DFT results

HSEsol gives AgAuNiSn (P3m1, no. 156) a near-Fermi-level density of states (DOS, window half-width ≈ 0.2 eV) of 0.248 states/eV per atom and an avg. Fermi velocity vF of 5.871 10⁵ m/s.
WC gives AlAsS2 (P2/c) (at 6 GPa) a near-Fermi-level density of states (DOS, window half-width ≈ 0.2 eV) of 0.149 states/eV per atom.